Task: estimate the r2SCAN-D4//ωB97X-D3(BJ) result for SiH⁻ formation through loss of neutral SiH₃O in DEA to gaseous SiH(OSiH₃) (remark: not checked against measurements).
Answer: reaction threshold energy from thermochemistry at 0 K 3.57 eV

Q: What does LAK on r2SCAN geometries give for an In atom (neighbours O at 2.11, 2.12, 2.13, 2.19, 2.24 and 2.31 Å; nearest metal Ga at 3.01 Å; 2.66 Å from the defect) at interstitial H (charge 0; as H on metal; nearest metals Zn at 1.7 Å, In at 2.6 Å, In at 2.7 Å, Zn at 3.0 Å and Ga at 3.0 Å) in amorphous multicomponent oxide with In, Ga and Zn cations in a mole ratio of 3:1:2 (remark: a learned potential made the glass; the structure isn't a minimum in HSE06; the isotropic part lacks core polarization; this form is never the stable one in HSE06)?
A: The ¹¹⁵In isotropic hyperfine coupling constant is -47.7 MHz, the ¹¹⁵In hyperfine interaction along the principal axis of weakest coupling is -45.1 MHz, the second-strongest principal hyperfine coupling to the indium-115 nucleus is -46.8 MHz and the largest-magnitude principal value of the ¹¹⁵In hyperfine tensor is -51.3 MHz.

Task: estimate the DFT-r2SCAN result for a zirconium atom occupying a silicon lattice site (Zr_Si) in alpha-quartz silica.
Answer: Zr–O nearest-neighbour bond length for charge +1 1.90 angstrom, Zr dopant offset from the lattice site at q = +1 1.24 angstrom, Zr–O nearest-neighbour bond length for charge 0 1.95 angstrom, Zr dopant offset from the lattice site at q = 0 0.20 angstrom, Zr–O nearest-neighbour bond length for charge -2 1.94 angstrom and Zr dopant offset from the lattice site at q = -2 0.55 angstrom

Q: What does DFT-r2SCAN give for Cl substituting for Ti at the coincidence interface of C54 TiSi2(001) with Si-terminated 3C-SiC(111) (interfacial area of 0.59 nm² per solute, 3:7 surface-cell matching, rotated 10.7°, strains of 1.6% and 1% applied to SiC, a the shortest and c the longest lattice axis) (remark: this method missed its lab check; an idealized interface, with no sites tried inside the SiC; the two sides sheared, so it depends on the coverage)?
A: The change in ideal work of separation per segregant atom, Rice-Wang thermodynamic model, segregant on the TiSi₂ fracture surface (negative if embrittling) is -2.39 eV and the shift in the work of separation per unit interface area due to segregation, for cleavage leaving the solute on TiSi₂ is -0.65 J m⁻².

Q: What does DFT-HSE06 give for a C vacancy near the interface of SiO₂ on the (0001) and (000-1) faces of 4H-SiC (0.6 Å into 4H-SiC from interface 2 (C face, (0001̄), 4H-SiC/SiO₂), site bonded to 4 Si) (remark: one site in one model; shallow levels aren't counted; the defect moves or rebonds away from this site)?
A: The most stable defect charge state at the valence-band edge of 4H-SiC is 2 e and the defect charge state with the Fermi level at the conduction band edge of 4H-SiC is -1 e.

Task: estimate the DFT-r2SCAN result for a Ga atom (bonded to 4 O; 3.12 Å from the defect) at interstitial H (charge +1; as a hydroxyl; nearest metals In at 2.6 Å, In at 2.7 Å, In at 2.8 Å, Ga at 2.8 Å and In at 3.0 Å) in amorphous multicomponent oxide with In, Ga and Zn cations in a mole ratio of 3:1:1 (remark: not checked against measurements; a learned potential made the glass; without the cell's charged background, about 0.2 eV higher per unit of positive charge; with the core hole its sign may differ).
Answer: initial-state chemical shift of the Ga 1s binding energy from its mean in the defect-free film 0.24 eV and defect-induced initial-state shift in the Ga 1s binding energy of the same atom 0.11 eV

Task: estimate the LAK on r2SCAN geometries result for an O atom (neighbours Ga at 1.87 Å (which has 5 O), Ga at 1.89 Å (5 O), Ga at 1.93 Å (3 O); 2.9 Å from the defect) at an O vacancy (charge +1; the missing O was bonded to 3 Ga; nearest metals Ga at 1.6 Å, Ga at 2.8 Å, Ga at 2.9 Å, Ga at 3.2 Å and Ga at 3.3 Å) in amorphous Ga₂O₃ (remark: not checked against measurements; a learned potential made the glass; this form is never the stable one in HSE06).
Answer: oxygen-17 isotropic hyperfine coupling (HFC) -39.7 MHz, ¹⁷O hyperfine tensor eigenvalue closest to zero -29.3 MHz, principal ¹⁷O hyperfine coupling constant of intermediate magnitude -29.7 MHz and ¹⁷O HFC tensor principal value of greatest magnitude -60.2 MHz

Task: estimate the DFT-PBEsol result for an interstitial oxygen atom (Oᵢ) in hexagonal tantalum disilicide (P6₂22) (remark: not checked against measurements).
Answer: E_f − E_f,min for O sites, Ta-rich limit bounded by zero native defect formation energy 0.69 eV, E_f − E_f,min for O sites, Si-rich limit bounded by zero native defect formation energy 1.76 eV and ΔE_f relative to the most stable O site (midpoint chemical potentials) 0.00 eV

Q: What does DFT-PBEsol give for the band of the bend of GeH bonded to Ge and two Si (2 modes per cell) at the reacting site before the step GeH3* → GeH* + H2(g) (at two bonded surface atoms (Ge-GeH3 and Ge-H)) on otherwise H-covered Si(110) (1.3 nm² cell)?
A: The harmonic freq. (intensity-weighted avg.) is 550 cm^-1.

Q: What does harmonic transition-state theory on r2SCAN+rVV10//rev-vdW-DF2 give for the surface reaction TiCl₄* + AlCl₃* → AlCl₄* + TiCl₃* on the Al-terminated γ-TiAl(110) surface (remark: the same calculation in rev-vdW-DF2 missed its lab check on barriers; close to its periodic image, so may depend on the cell's size; the slab's lower magnetic state isn't used)?
A: The lg(k_f/s⁻¹) at 200 °C, site-normalised, unit coverages is 1.9, the lg(k_f/s⁻¹) at 300 °C, site-normalised, unit coverages is 3.8 and the lg(k_f/s⁻¹) at 400 °C, site-normalised, unit coverages is 5.1.

Task: estimate the r2SCAN on r2SCAN+rVV10 geometries result for a Si atom (bonded to 3 H and Cl) of intact adsorbed SiH3Cl on clean (110)-oriented RuAl surface (surface coverage 1.00 nm⁻²) (remark: at best metastable, as a reacted form is lower).
Answer: initial-state Bader charge of Si (no core hole) 2.65 e, q_Bader(Si) with the core hole (hole charge included) 1.55 e and core-hole-induced increase in the adsorbate's Bader electron count (overestimates CT) 0.64

Task: estimate the harmonic transition-state theory on RPBE//rev-vdW-DF2 result for CH₃F* → CH₃* + F* on N/Ti-terminated TiN(100).
Answer: log10 k_fwd (s⁻¹) at 200 °C 7.2, log10 k_fwd (s⁻¹) at 300 °C 8.2, log10 k_fwd (s⁻¹) at 400 °C 9.0, lg(k_rev/s⁻¹) at 300 °C, site-normalised, unit coverages -8.4 and common logarithm of the reaction probability per molecule striking the surface from the gas at 300 °C -7.7

Q: What does DFT-HSE06 give for La replacing Hf in the Mo(110)/m-HfO₂(010)/Mo(110) MIM stack (10.4 angstrom from the electrode's outer atomic plane at interface no. 1, inside monoclinic HfO₂, bonding partners 7 O, 9.4×10¹³ per square centimetre) (remark: one site in one model)?
A: The stable charge state for E_F at the electrode Fermi level is -1 e, the change in the electrode's Bader electron count caused by the defect is -0.28, the La–O bond length, the shortest bond of the La atom is 2.23 angstrom and the q_B(La), the net Bader charge is 2.18 e.

Q: What does ωB97M-V/SMD//B3LYP-D4 give for the Si–N bond-breaking reaction of Si(NH₂)₂F-NHSiH₃ (a cluster representing silicon nitride) with HF and HCl in water (explicit solvation by 3 extra waters, 1 molar etchant in preassociated form, associative channel) (remark: this method missed its lab check)?
A: The electronic energy of the third intermediate (an adduct) with respect to the isolated reactants is -171.3 kJ/mol, the electronic energy of the fourth transition state relative to the separated reactants (2 H transfers) is -140.0 kJ/mol, the relative electronic energy of intermediate 4 (adduct, separated reactants = 0) is -246.7 kJ/mol, the electronic energy change from the separated reactants to the fifth transition state (silicon–nitrogen bond cleavage) is -203.0 kJ/mol and the electronic energy ΔE of the product complex referenced to the free reactants is -212.9 kJ/mol.

Q: What does DFT-r2SCAN give for an O atom (bonded to 2 In and 2 Zn; 3.86 Å from the defect) at interstitial H (charge +1; as a hydroxyl; nearest metals Zn at 2.4 Å, In at 2.5 Å, In at 2.8 Å, In at 3.0 Å and In at 3.1 Å) in amorphous multicomponent oxide with In, Ga and Zn cations in a mole ratio of 5:1:3 (remark: not checked against measurements; a learned potential made the glass; without the cell's charged background, about 0.2 eV higher per unit of positive charge; with the core hole its sign may differ)?
A: The initial-state chemical shift of the O 1s binding energy from its mean in the defect-free film is 0.28 eV and the defect-induced initial-state shift in the O 1s binding energy of the same atom is 0.33 eV.

Q: What does PBEsol ΔSCF on r2SCAN+rVV10 geometries give for a C atom (in C4H9S; bonded to 3 H and C) of reacted BuSH (split into C4H9S (on Mo) and H (on Mo)) on Mo(110)-(2×1) with 0.5 ML of O in threefold hollow sites (surface coverage 0.89 nm⁻²) (remark: its lab check passed, but had no case like this; other products may be lower; the hole is probably overscreened in this small cell)?
A: The E_B(C 1s) (E_F = 0, calibrated to one experimental line) is 284.67 eV.

Task: estimate the LAK on r2SCAN geometries result for an In atom (bonded to 6 O; 3.68 Å from the defect) at an O vacancy holding two H (charge 0; as two H on metals; the missing O was bonded to 3 In and 1 Ga; nearest metals Ga at 1.9 Å, In at 2.3 Å, In at 2.4 Å, In at 2.8 Å and In at 3.6 Å) in a-InGaZnO₄ at a low density of 5.53 g/cm³ (remark: such values missed their lab check, which had only other elements; a learned potential made the glass; includes a lasting rearrangement of the glass).
Answer: QCC C_Q for In-115 -202 MHz

Q: What does HSE06 on r2SCAN+rVV10 geometries give for HfO₂ in the tetragonal P42/nmc structure with Al replacing 6.25% of the cations, charge-balanced by vacancies on 1.56% of the O sites (Hf₃₀Al₂O₆₃ SQS supercell, one configuration, matched to the polar phase's (001) plane at +2% biaxial strain, own lowest-energy orientation) (remark: not checked against measurements; the tetragonal cell is distorted, and is tetragonal only on average)?
A: The HOMO offset relative to the polar Pca2_1 film, with levels aligned at the anions is -0.07 eV and the CBO with respect to the polar Pca21 film, aligned at the anions is 0.57 eV.

Task: estimate the r2SCAN on HSE06 geometries result for a vacancy of Al next to a vacancy of N in wurtzite AlN (P63mc) (charge +3, spin 3/2, about Cs symmetry, nucleus: Al with 4 N at 1.89 to 1.90 Å, 2.84 Å from the atom with the most spin) (remark: a state with opposed spins is lower; the ground state is unsure; the isotropic part lacks core polarization).
Answer: ²⁷Al Fermi contact coupling A_iso 2.77 MHz and ²⁷Al anisotropic hyperfine constant b (A∥ = a + 2b) 0.18 MHz

Task: estimate the r2SCAN + SOC result for orthorhombic LaSn₂ (Cmmm) (r2SCAN cell and atomic positions, with b > c > a).
Answer: v_F (Fermi-surface average) 6.45 ×10⁵ m/s

Task: estimate the ωB97X-D3(BJ) result for gaseous InH⁺ (doublet, cation of: indium monohydride).
Answer: indium–hydrogen distance 1.810 angstrom

Task: estimate the r2SCAN on HSE06 geometries result for a boron atom occupying a hafnium lattice site (B_Hf) in monoclinic hafnia (charge 0, spin 1/2, about C1 symmetry, nucleus: B with 3 O at 1.37 to 1.40 Å and 1 Hf at 2.54 Å, part of the defect, 3.39 Å from the atom with the most spin) (remark: in a test radical the isotropic part was over 25% off the all-electron value).
Answer: isotropic ¹¹B hyperfine coupling constant -0.03 MHz and b(¹¹B) (A∥ = a + 2b) 0.50 MHz

Q: What does ωB97M-V//ωB97X-D3(BJ) give for the gas-phase dissociation SiCpCl⁻ (rearranged) → SiCl⁻ + Cp (remark: not checked against measurements)?
A: The reaction energy for dissociation at 0 K is 2.51 eV.

Task: estimate the ωB97M-V//ωB97X-D3(BJ) result for TiF₄(NH₃) → TiF₄ + NH₃ (gas phase) (remark: not checked against measurements).
Answer: bond cleavage energy at 0 K 0.75 eV

Task: estimate the ωB97M-V//ωB97X-D3(BJ) result for gaseous GeMe(NH2)2 (name: diamido(methyl)germanium).
Answer: Ge 4p weight in the excess-electron MO of the relaxed anion 50 %, Ge 4s weight in the excess-electron MO of the relaxed anion 23 %, H 1s weight in the excess-electron MO of the relaxed anion 8 %, C 2p weight in the excess-electron MO of the relaxed anion 7 %, N 2p weight in the excess-electron MO of the relaxed anion 7 % and r.m.s. radius of the attached electron's orbital in the geometry-optimised anion 1.9 angstrom

Task: estimate the rev-vdW-DF2//r2SCAN+rVV10 result for the reaction Ru(tmm)(CO)3 → Ru(tmm)(CO)2* + CO (Ru(tmm)(CO)3 = tricarbonyl(trimethylenemethane)ruthenium) at a full inhibitor layer of 3-hexyne (bound by hexyne + H* → C6H11*; 3.0 per nm²), less one molecule per cell, on hydroxylated monoclinic ZrO₂(1̄11) with 4.5 bridging OH nm⁻² (1.33 nm² surface unit cell) (remark: not checked against measurements; an unconfirmed saddle; the reference layer relaxed to a lower form).
Answer: transition-state level, with the zero of energy at the separated reactants 1.65 eV, E_a from the adsorbed state 2.04 eV and increase in TS energy caused by the inhibitor, relative to the uninhibited surface, each at its best site 0.73 eV

Task: estimate the scalar-relativistic LDA result for the Kr–Mo pair (neutral atoms, isolated) (head-on impact, CM-frame energies, lowest electronic state obtained) (remark: not checked against measurements).
Answer: minimum internuclear distance at a collision energy of 1 eV 2.313 angstrom, minimum internuclear distance at a collision energy of 3 eV 2.015 angstrom, minimum internuclear distance at a collision energy of 10 eV 1.717 angstrom, minimum internuclear distance at a collision energy of 30 eV 1.451 angstrom, minimum internuclear distance at a collision energy of 100 eV 1.153 angstrom and minimum internuclear distance at a collision energy of 300 eV 0.896 angstrom

Q: What does DFT-r2SCAN give for an In atom (bonded to 6 O and 1 H; to 6 O without the defect; 2.40 Å from the defect) at an O vacancy holding two H (charge 0; as two H on metals; the missing O was bonded to 2 In and 1 Zn; nearest metals In at 2.0 Å, Zn at 2.3 Å, In at 2.4 Å, Ga at 2.8 Å and Ga at 3.4 Å) in amorphous In-Ga-Zn oxide (In:Ga:Zn = 3:2:1) (remark: not checked against measurements; a learned potential made the glass; with the core hole its sign may differ)?
A: The initial-state chemical shift of the In 1s binding energy from its mean in the defect-free film is 0.49 eV and the defect-induced initial-state shift in the In 1s binding energy of the same atom is 0.24 eV.

Q: What does r2SCAN ΔSCF on r2SCAN+rVV10 geometries give for an O atom (in OH; bonded to H, and to Ir of the surface) of reacted acetic acid (split into C2H3O (on Ir and O) and OH (on Ir)) on p(2×2)-O/Ir(111) (0.25 ML, fcc hollow) (surface coverage 0.98 nm⁻²) (remark: not checked against measurements; other products may be lower)?
A: The binding-energy shift ΔE_b of the O 1s photoemission peak after adding the work function of the surface without adsorbates, taking O attached to H and C in gas-phase AcOH as zero is -4.89 eV, the initial-state part of the O 1s shift (relative to O bonded to H and C in gaseous AcOH, after adding the adsorbate-free surface's work function) is -0.52 eV and the final-state (screening) part of the O 1s shift (relative to O bonded to H and C in gaseous AcOH, after adding the adsorbate-free surface's work function) is -4.37 eV.

Task: estimate the DFT-r2SCAN result for interstitial H atom in the vicinity of the a-SiO₂/a-InGaZnO₄ interface (1.9 Å from interface 2 in a-InGaZnO₄, bonded to 1 O for q = +1 and to 1 O for q = -1) (remark: one site in one model; the H stays a proton, with its electrons on the stack's own atoms; the same calculation in HSE06 missed its lab check).
Answer: effective electron correlation energy, U_eff, of the defect in charge state 0 -1.90 eV

Q: What does DFT-r2SCAN give for an O atom (bonded to 1 Ga and 2 Zn; 2.87 Å from the defect) at interstitial H (charge -1; as H on metal; nearest metals Ga at 1.5 Å, Ga at 2.3 Å, Zn at 2.5 Å, Zn at 3.0 Å and Ga at 3.1 Å) in amorphous multicomponent oxide with In, Ga and Zn cations in a mole ratio of 1:1:4 (remark: such values missed their lab check; a learned potential made the glass; usually not the lowest form at this charge)?
A: The ¹⁷O QCC (C_Q) is 3.61 MHz and the electric-field-gradient (EFG) asymmetry η is 0.56.

Task: estimate the ωB97M-V//PBE0-D3(BJ) result for the gas-phase reaction AlCl3 + HF → AlFCl2 + HCl.
Answer: ΔH_298K for the reaction -23.2 kJ/mol, G(products) − G(reactants) at 298 K and 1 bar -26 kJ/mol, G(products) − G(reactants) at 500 K and 1 bar -29 kJ/mol and G(products) − G(reactants) at 700 K and 1 bar -31 kJ/mol